formula, symmetry, case, theory, result
Co, -, "(111)-cut slab, around 8 angstroms thick, outermost cobalt swapped out for palladium", DFT (PBEsol), net magnetic moment 0.96 μB per atom
ordered Sn₀.₅Ge₀.₅O₂, "P2₁/c, No. 14", "(0 1 0) facet, 9.3 Å thick layer", PW91, electron affinity 6.37 eV
β-PbO, -, "2D slab, 3L", PBE+D3(BJ), mean distance to the nearest neighbour 2.255 Å; height between the outermost atoms 14.54 Å; mean spacing of the layers 5.906 Å
PdCoIr2Si8, Cmmm, "Fe substituting for Ir, 1 in 4", DFT (r2SCAN), density of states within about 0.4 eV of the Fermi level 0.313 states/eV per atom